Within PBE, the Y-Fe-Ga compound Y2FeGa10 [I4/mmm] is found to have a net magnetization of 0.00 Bohr magnetons per atom.